Simulation summary

Within r2SCAN, a (111)-oriented surface of ZrCu4Ag intermetallic in F-43m, no. 216 (remark: on the Ag side of (111), C next to Cu and Zr, H to Ag, Cu and Zr) is found to have an EFS(CH4 dissociation, adjacent fragments, r²SCAN) of -0.01 eV.
A (100)-oriented surface of titanium cobalt beryllium silicide (Ti3Co4Be7Si) in Fm-3m, no. 225 (without spin polarization) was studied in r2SCAN, where its surface energy per unit area equals 2.59 J/m^2.
K4Zn5W6O25 in R3 was studied in r2SCAN, where its formation energy equals -2.10 eV/atom.
W3SeF16 in P-1, no. 2 was studied in r²SCAN+rVV10, where its ρ equals 5.09 g/cm^3, its signed distance to the hull of all other phases (positive above) equals 28 meV/atom and its cohesive energy per atom equals 4.79 eV/atom.
Within r2SCAN, WIr8Tl intermetallic in Cmmm, no. 65 is found to have a cell volume per atom of 16.3 Å^3/atom.
Ag47InS24 in P2/m was studied in r²SCANh, where its net magnetization equals 0.00 μB per atom.
Within r2SCAN, lithium thorium oxide (Li2ThO3) in Cmmm, no. 65 is found to have a ρ of 5.98 g/cm^3, a signed distance to the hull of all other phases (positive above) of 127 meV/atom and a cohesive energy per atom of 5.90 eV/atom.
Hf5Ta2C6O2 in R-3m, no. 166 was studied in r2SCAN, where its ρ equals 12.43 g/cm^3, its signed distance to the hull of all other phases (positive above) equals 69 meV/atom and its density of states at the Fermi level equals 0.18 per eV per atom.
Within r2SCAN, barium tantalum oxide (Ba3Ta4O12) in P4/mmm, no. 123 is found to have a ρ of 8.40 g/cm^3, a signed distance to the hull of all other phases (positive above) of 32 meV/atom, a cohesive energy per atom of 6.99 eV/atom and a density of states at the Fermi level of 0.14 per eV per atom.
Within r²SCAN+rVV10, cadmium aluminum sulfide (Cd2Al3S6) in I-43m, no. 217 is found to have a ρ of 3.11 g/cm^3, a signed distance to the hull of all other phases (positive above) of 194 meV/atom and a cohesive energy per atom of 3.85 eV/atom.
Ba3SnSi3Se in Pnma was studied in r²SCAN+rVV10, where its cell volume per atom equals 32.3 Å^3/atom.
A (210)-oriented surface of Y2Zn intermetallic in Pnma, no. 62 was studied in r2SCAN, where its surface energy per unit area equals 1.19 J/m^2.
Within r2SCAN, CaPr5C2Br9 in Cm, no. 8 is found to have a ρ of 4.41 g/cm^3 and a signed distance to the hull of all other phases (positive above) of 142 meV/atom.
Within HSE06, calcium aluminum thorium oxide (CaAl2ThO6) in R32, no. 155 is found to have a calculated energy gap of 6.53 eV.
Within r2SCAN, B10O9N4 in P-62m, no. 189 is found to have a net magnetization of 0.00 μB per atom.
Ir6ZnGa2Al3 intermetallic in Immm, no. 71 was studied in r2SCAN, where its calculated energy gap equals 0.00 eV.